- Ru(0001), with a quarter layer of O in hcp hollows (2×2), surface Ru atom (bonded to 9 Ru, and to O of the adsorbate; 1.2 Å below the adsorbate-free surface's top heavy atom) beside intact adsorbed CO2, coverage 0.99 per nm²: r²SCAN+rVV10 min. Ru-Ru bond distance 2.57 Å, Ru-Ru bond length (max) 2.71 Å, r(Ru_surf–O_ads) 2.40 Å
- PH3 adsorbed on Co/Si-terminated CoSi(100): detailed balance with unit sticking on RPBE//rev-vdW-DF2 (remark: the same calculation in rev-vdW-DF2 missed its lab check on binding energies) log10 k_des(200 °C) in s⁻¹ 4.8, log10 k_des(300 °C) in s⁻¹ 6.7, log10 k_des(400 °C) in s⁻¹ 8.0